Simulation summary

| Formula | Symmetry | Case | Functional | Remark | Result |
|---|---|---|---|---|---|
| Ba2SrCaTa2O9 | P-3m1, No. 164 | - | DFT (r2SCAN) | - | mean atomic volume 14.5 A^3/atom |
| CuGeSbTe | R3m, No. 160 | [0001], [11-20] shear strain component = +3.6% | DFT-LDA | - | lowest Γ-point phonon frequency excluding acoustic modes (imaginary reported as negative) 40.35 cm-1 |
| Na3Pd | I4/mmm, No. 139 | - | DFT (PBEsol) | - | calculated energy gap 0.00 eV |
| Au3AsS4 | Pmn21, No. 31 | - | DFT (r2SCAN) | doubtful: the gap is so narrow that the bands may be inverted | hole conductivity effective mass (directional harmonic mean) 0.453 m_e |
| Ti2Ru3IrAl2 | I-4m2, No. 119 | - | PET-MAD-S 1.6 (machine-learned potential) | - | elastic constant C44 96.18 GPa; Poisson's ratio (Voigt–Reuss–Hill average) 0.259; polycrystalline longitudinal sound velocity 6.036 km/s; polycrystalline transverse sound velocity 3.442 km/s; θ_D from elastic constants 473.7 K |
| Cs2SrI3Cl | Immm, No. 71 | cell parameters taken from Cs2CaI3Cl | DFT (PBEsol) | without LO-TO splitting | ω_max(Γ) 324 cm-1 |
| FeRhSi2 | P4/mmm, No. 123 | - | BLYP | doubtful: it includes the strain energy of another functional's geometry | formation energy -0.06 eV/atom |
| ordered GaP0.4As0.6 | I-4m2, No. 119 | - | DFT (PBEsol) | without LO-TO splitting | ω_max(Γ) 356 cm-1 |
| WMo3Se4Te4 | P3m1 | - | rVV10 | without LO-TO splitting | ω_max(Γ) 318 cm-1 |
| Rb2SiGeH6 | Pm, No. 6 | - | evGW@r²SCAN | - | calculated energy gap 4.89 eV |
| Ge4S6SeTe | R3m, No. 160 | - | DFT (r2SCAN) | - | mean atomic volume 21.3 A^3/atom |
| WRu2Ag | Ama2, No. 40 | - | OFR2 | - | formation energy 0.32 eV/atom |
| HfV3N2 | Amm2, No. 38 | cell parameters taken from HfZr3N2 | hybrid DFT (HSE06) | - | highest spin moment of any atom 2.089 μ_B |
| TiMoS2Se2 | P-6m2, No. 187 | - | PBEsol+DMFT | - | maximum long-time d-shell magnetic moment in the paramagnetic phase 0.082 μ_B; max. instantaneous d moment 1.460 μ_B; quasiparticle mass enhancement 1.089 |
| HgZn2Se3 | C2, No. 5 | - | hybrid DFT (HSE06) | - | calculated energy gap 1.46 eV |
| SrNiRuGe2 | I-4m2, No. 119 | biaxially strained by -1.5% in the (001) plane | MACE-MPA-0 (machine-learned potential) | - | E(ε) − E(0) 2.650 meV/atom; ⟨σ_∥⟩ (tension positive) -1.491 GPa |